DFT results

Crystal	Space group	System	Method	Result
CrPdP	-	(10-10) thin film, about 11 Å thick, with molybdenum in place of the outermost chromium	PBEsol	mean distance to the closest neighbouring atom 2.359 angstrom; z_max − z_min of the atomic positions 9.338 angstrom; distance from a substituted site to the nearest host atom in the film 2.361 angstrom
V5Au	Cmmm	(100) surface, 6.5 Å film	r²SCAN	mean distance to the closest neighbouring atom 2.498 angstrom; film thickness measured between the outermost atomic centers 4.564 angstrom; shortest interatomic distance 2.447 angstrom